First-principles data

| Compound | Space group | Method | Bulk modulus [GPa] |
|---|---|---|---|
| ReWS3Se | P3m1 | r²SCAN+D3(BJ) | 55 |
| Pb3Cd2Se2Te3 | R3m | PET-OMat-S (machine-learned potential) | 44 |
| PuO | R-3m | PBEsol | 164 |
| Ca2Pt2In | Immm | PET-OMat-S (machine-learned potential) | 75 |